Computed values

We ran r²SCAN+rVV10 on the reaction BCl3 → BCl2* + Cl* (dissociative adsorption) on bare Al(111) (1.10 nm² cell) and found that its ΔZPE‡ (transition state minus adsorbed state) is -0.01 eV, its zero-point vibrational energy (ZPVE) correction to the TS energy, relative to the separated reactants is -0.03 eV, its ΔZPE_ads before reaction is -0.02 eV and its zero-point energy correction to the reaction energy from the separated reactants to the product is -0.03 eV.
We ran r²SCAN+rVV10 on the reaction O-Ge(OMe)3* + Te(SiMe3)2 → O-Ge(OMe)2(Te(SiMe3))* + SiMe3(OMe) (ligand swap with a co-reactant; following O-H* + Ge(OMe)4 → O-Ge(OMe)3* + MeOH; the grafted Ge is bonded to one O of the surface) on OH-terminated α-cristobalite SiO$_{2}$(101) with 4.9 OH nm⁻² as single silanols (1.63 nm² cell) and found that its zero-point correction to the barrier height measured from the adsorbed reactants is -0.01 eV, its ZPE contribution to the barrier height measured from the separated reactants is -0.01 eV, its ZPE correction to E$_{ads}$ (before reaction) is 0.00 eV and its change in zero-point energy from isolated reactants to isolated products is 0.01 eV.
We ran r²SCAN+rVV10 on the reaction F* + H* → HF(g) (recombinative desorption) at the two atoms of one dimer (Ge-F and Ge-H) on otherwise clean Ge(001)-(2×1) surface (2.56 nm² cell) and found that its zero-point correction to the activation barrier is -0.08 eV and its zero-point correction to ΔE$_{rxn}$, to the separated products is -0.01 eV.
We ran r²SCAN+rVV10 on the reaction C-H* + ZnEt2 → C-ZnEt* + C2H6 (ligand exchange on a hydrogen-ended surface) on H-terminated diamond(111) with one H on each top C atom (0.88 nm² cell) and found that its ΔZPE‡ (transition state minus adsorbed state) is -0.14 eV, its zero-point vibrational energy (ZPVE) correction to the TS energy, relative to the separated reactants is -0.12 eV, its ΔZPE_ads before reaction is 0.02 eV and its zero-point vibrational energy (ZPVE) correction to the reaction energy between separated reactants and separated products is -0.02 eV.
When the etch step (*N)2(*NH)Si(OH) + H2O(g) + H2O(g) → (*N)2Si(OH)2···*NH2 + H2O(g) (H2O adding across the Si-N back bond (to *NH), with a second H2O as the proton's relay) on a-Si$_{3}$N$_{4}$ with 4.3 NH$_{2}$/nm² and 4.3 NH/nm² (at the Si that starts bonded to O at 1.64, N at 1.71, N at 1.79 and N at 1.86 Å, 1.16 nm² cell) is calculated with r²SCAN+rVV10 (remark: one patch of a glass that a learned potential made; one site of one small amorphous model; other bonds change too; the surface is metastable, as it has a lower form), the ΔZPE‡ (relative to the adsorbed state) is -0.12 eV and the zero-point vibrational energy (ZPVE) contribution to the transition state energy relative to isolated reactants is 0.09 eV.
We ran r²SCAN+rVV10 on the reaction AsH3(g) + CH3* → AsH2* + CH4(g) (exchange with a surface group; the molecule's H atom bonds to the surface group's C atom, and the rest of the molecule stays on the surface) at a surface Ga atom on otherwise pristine GaP(001)-2×4 in the mixed-dimer model (a neighbouring P bears H, 2.36 nm² cell) and found that its ΔZPE‡ (transition state minus adsorbed state) is -0.08 eV, its zero-point vibrational energy (ZPVE) correction to the TS energy, relative to the separated reactants is -0.03 eV, its ΔZPE_ads before reaction is 0.05 eV and its zero-point vibrational energy (ZPVE) correction to the reaction energy between separated reactants and separated products is 0.06 eV.
When the reaction O-H* + MgCp2 → O-Mg(C5H5)* + CpH (first ligand exchange) on hydroxylated α-Al$_{2}$O$_{3}$(0001) surface with 5.1 nm⁻² terminal and 5.1 nm⁻² bridging OH (1.37 nm² cell) is calculated with r²SCAN+rVV10 (remark: other bonds change too), the zero-point correction to the barrier height measured from the adsorbed reactants is -0.13 eV, the ZPE contribution to the barrier height measured from the separated reactants is -0.16 eV and the change in zero-point energy from isolated reactants to isolated products is -0.07 eV.
We ran r²SCAN+rVV10 on the reaction N-H* + SiH2(NEt2)2 → N-SiH2(NEt2)* + HNEt2 (first ligand exchange) on AlN(10$\bar{1}$0) surface with one NH$_{2}$ bonded to each topmost Al atom and one H to each topmost N atom (0.93 nm² cell) (remark: crowded by its periodic images) and found that its zero-point correction to the barrier height measured from the adsorbed reactants is -0.05 eV and its ZPE contribution to the barrier height measured from the separated reactants is -0.04 eV.